Calculations on MnTh$_{2}$N$_{2}$ (I4/mmm) with r²SCAN+rVV10 yield a largest atomic moment of 4.86 μB, a magnetisation of 0.00 T, a size of the spin polarisation at Fermi level of 0.0 % and a lead of parallel spins over the best other order of -36 meV per magnetic atom.